Simulation summary

Task: estimate the DFT (LDA) result for cadmium incorporated on the silver sublattice (CdAg) in orthorhombic K₂AgSb (No. 63) (1 in every 8 substituted) (remark: doubtful).
Answer: net spin magnetic moment per cell 0.001 μ_B and largest on-site spin moment 0.000 μ_B

Q: What does DFT (PBEsol) give for gallium incorporated on the selenium sublattice (GaSe) in monoclinic Ag₂SeO₃ (No. 14) (1 in every 8 substituted)?
A: The net spin magnetic moment per cell is 0.996 μ_B and the largest on-site spin moment is 0.176 μ_B.

Task: estimate the hybrid DFT (HSE06) result for hydrogen incorporated on the oxygen sublattice (HO) (4-fold site) in A-type La₂O₃ (1 in every 27 substituted) (remark: doubtful).
Answer: net spin magnetic moment per cell 1 μ_B

Q: What does PBEsol+U+D3(BJ) give for bismuth incorporated on the silicon sublattice (BiSi) in tetragonal Ba₂CuSi₂O₇ (No. 113) (1 in every 8 substituted)?
A: The net spin magnetic moment per cell is 5 μ_B and the largest on-site spin moment is 0.728 μ_B.

Q: What does OFR2 give for a potassium atom occupying a titanium lattice site in anatase (TiO$_2$) (substituted fraction x = 1/10)?
A: The net spin magnetic moment per cell is 3 μ_B and the largest on-site spin moment is 0.609 μ_B.

Q: What does PBEsol+SOC give for iron incorporated on the selenium sublattice (FeSe) (site 1 of 2) in 3R-InSe (1 in every 14 substituted) (remark: doubtful: the moment doesn't fit the electron count, so bands are partly filled on this k-mesh)?
A: The net spin magnetic moment per cell is 2.323 μ_B, the largest on-site spin moment is 2.752 μ_B and the maximum absolute local orbital moment is 0.857 μ_B.

Task: estimate the r²SCAN+rVV10 result for Lu substituting for Nb in Ba3SrNb2O9 (P-3m1) (1 in 4).
Answer: net spin magnetic moment per cell 2 μ_B and largest on-site spin moment 0.600 μ_B

Q: What does DFT (PBEsol) give for the neutral oxygen vacancy (VO) (site 3 of 3) in Ruddlesden–Popper K₂SrTa₂O₇ (24-atom simulation cell) (remark: doubtful)?
A: The net spin magnetic moment per cell is 0.248 μ_B and the largest on-site spin moment is 0.031 μ_B.

Q: What does MGGAC give for the neutral carbon vacancy (VC) in trigonal Y₂CI₂ (No. 164) (45-atom simulation cell) (remark: doubtful)?
A: The net spin magnetic moment per cell is 0.489 μ_B and the largest on-site spin moment is 0.023 μ_B.

Q: What does DFT (PBEsol) give for manganese incorporated on the cobalt sublattice (MnCo) (14-fold site) in tetragonal ordered Hf₂.₅Zr₀.₅Co₂ (No. 123) (1 in every 16 substituted) (remark: doubtful)?
A: The net spin magnetic moment per cell is 4.792 μ_B.

Q: What does DFT (PBEsol) give for C substituting for N in SrNbNO2 (P4mm) (1 in 8) (remark: doubtful)?
A: The net spin magnetic moment per cell is 0.333 μ_B and the largest on-site spin moment is 0.099 μ_B.

Q: What does r²SCAN+rVV10 give for Zn substituting for Ag in a sheet of Ag2HfCl6 (1 in 8)?
A: The net spin magnetic moment per cell is 1 μ_B and the largest on-site spin moment is 0.155 μ_B.

Q: What does DFT (r2SCAN) give for the neutral phosphorus vacancy (VP) (next to 3 Ga and 1 In) in monoclinic InGa₂P₃ (No. 3) (24-atom simulation cell) (remark: doubtful)?
A: The net spin magnetic moment per cell is 0.333 μ_B and the largest on-site spin moment is 0.048 μ_B.

Task: estimate the HSE12 result for the neutral cadmium vacancy (VCd) (site 2 of 5) in monoclinic Cd₅ZnS₄Se₂ (No. 8) (24-atom simulation cell) (remark: doubtful).
Answer: net spin magnetic moment per cell 2 μ_B

Task: estimate the DFT (r2SCAN) result for indium incorporated on the zinc sublattice (InZn) in cubic Cs₂MnZnF₆ (No. 225) (1 in every 4 substituted) (remark: doubtful).
Answer: net spin magnetic moment per cell 19 μ_B

Q: What does PBEsol+D3(BJ) give for Si substituting for Ga in NaGaTe2 (I-42d) (1 in 8) (remark: doubtful: the moment doesn't fit the electron count, so bands are partly filled on this k-mesh)?
A: The net spin magnetic moment per cell is 0.519 μ_B and the largest on-site spin moment is 0.102 μ_B.

Q: What does DFT (LDA) give for iron incorporated on the zinc sublattice (FeZn) (site 3 of 4) in orthorhombic Zn₆SSe₅ (No. 25) (1 in every 24 substituted)?
A: The net spin magnetic moment per cell is 4 μ_B and the largest on-site spin moment is 3.449 μ_B.

Q: What does HISS give for neutral interstitial oxygen (Oᵢ) in tetragonal BaEuFe₂O₅ (No. 123) (36-atom simulation cell) (remark: not the ground state)?
A: The net spin magnetic moment per cell is 60 μ_B and the largest on-site spin moment is 5.977 μ_B.

Task: estimate the HLE17 result for a neutral O vacancy (site 1 of 5) in Ni2VPO7 (Cm) (33-atom cell) (remark: doubtful: the moment doesn't fit the electron count, so bands are partly filled on this k-mesh).
Answer: net spin magnetic moment per cell 11.4 μ_B and largest on-site spin moment 1.616 μ_B

Q: What does DFT (PBEsol) give for Bi substituting for Se (site 2 of 2) in Cd2Zn2SSe3 (Amm2) (1 in 12) (remark: doubtful: the moment doesn't fit the electron count, so bands are partly filled on this k-mesh)?
A: The net spin magnetic moment per cell is 0.852 μ_B and the largest on-site spin moment is 0.178 μ_B.

Q: What does r²SCAN+rVV10 give for a neutral gallium antisite on the arsenic site (GaAs) (site 5 of 7) in rhombohedral Ga₇AlAs₇Sb (No. 160) (48-atom simulation cell) (remark: doubtful: the moment doesn't fit the electron count, so bands are partly filled on this k-mesh)?
A: The net spin magnetic moment per cell is 0.750 μ_B and the largest on-site spin moment is 0.090 μ_B.

Task: estimate the HLE16 result for bismuth incorporated on the tellurium sublattice (BiTe) in monoclinic NaInSeTe (No. 9) (1 in every 8 substituted).
Answer: net spin magnetic moment per cell 0.996 μ_B and largest on-site spin moment 0.500 μ_B

Q: What does DFT (PBEsol) give for a neutral Rb-on-Ca antisite in RbCaCl3 (R3c) (40-atom cell)?
A: The net spin magnetic moment per cell is 0.928 μ_B and the largest on-site spin moment is 0.088 μ_B.

Q: What does BEEF-vdW give for a neutral Sc vacancy (12-fold site) in Sc5NCl8 (C2/m) (28-atom cell) (remark: doubtful: the moment doesn't fit the electron count, so bands are partly filled on this k-mesh)?
A: The net spin magnetic moment per cell is 0.692 μ_B and the largest on-site spin moment is 0.108 μ_B.

Q: What does mBEEF give for a neutral mercury antisite on the copper site (HgCu) in triclinic CuHgF₅ (No. 2) (28-atom simulation cell) (remark: doubtful: the moment doesn't fit the electron count, so bands are partly filled on this k-mesh)?
A: The net spin magnetic moment per cell is 1.717 μ_B and the largest on-site spin moment is 1.069 μ_B.

Q: What does r²SCAN+D3(BJ) give for aluminum incorporated on the tin sublattice (AlSn) (next to 6 S) in trigonal ordered SnS₁.₅Se₀.₅ (No. 156) (1 in every 8 substituted) (remark: doubtful)?
A: The net spin magnetic moment per cell is 0.001 μ_B and the largest on-site spin moment is 0.000 μ_B.

Task: estimate the hybrid DFT (HSE06) result for a neutral manganese antisite on the copper site (MnCu) in orthorhombic BaCuMnSe₃ (No. 63) (36-atom simulation cell).
Answer: net spin magnetic moment per cell 30 μ_B and largest on-site spin moment 4.345 μ_B

Task: estimate the DFT (PBEsol) result for rubidium incorporated on the strontium sublattice (RbSr) in Sr-åkermanite (Sr₂MgSi₂O₇) (1 in every 8 substituted).
Answer: net spin magnetic moment per cell 1 μ_B and largest on-site spin moment 0.078 μ_B

Task: estimate the TPSS result for the neutral oxygen vacancy (VO) (3-fold site) in orthorhombic NaAgN₂O₄ (No. 43) (32-atom simulation cell).
Answer: net spin magnetic moment per cell 2 μ_B and largest on-site spin moment 0.728 μ_B

Q: What does LDA+U give for iridium incorporated on the niobium sublattice (IrNb) in monoclinic GdNbO₄ (No. 15) (1 in every 4 substituted) (remark: doubtful)?
A: The net spin magnetic moment per cell is 26.2 μ_B and the largest on-site spin moment is 6.855 μ_B.

Q: What does DFT (r2SCAN) give for rhodium incorporated on the tin sublattice (RhSn) in ilmenite CdSnO₃ (No. 148) (1 in every 8 substituted)?
A: The net spin magnetic moment per cell is 1 μ_B.

Q: What does DFT (LDA) give for C substituting for O (4-fold site) in Ca2Ga2O5 (Ima2) (1 in 20)?
A: The net spin magnetic moment per cell is 2 μ_B and the largest on-site spin moment is 1.245 μ_B.